First-principles data

- InGaZnO4 quenched into the amorphous state at 3 K ps⁻¹, O atom (bonded to 1 In, 1 Ga and 2 Zn; 2.62 Å from the defect) at an O vacancy (charge 0; the missing O was bonded to 2 Ga and 1 Zn; nearest metals Ga at 1.4 Å, Zn at 1.4 Å, Ga at 2.1 Å, Zn at 3.5 Å and Zn at 3.6 Å): r2SCAN (remark: not checked against measurements; a learned potential made the glass; with the core hole its sign may differ) O 1s XPS binding energy shift (initial-state approximation) referenced to the mean of all O sites in the defect-free film -0.14 eV, O 1s binding energy shift in the initial-state approximation, relative to the same atom without the defect 0.13 eV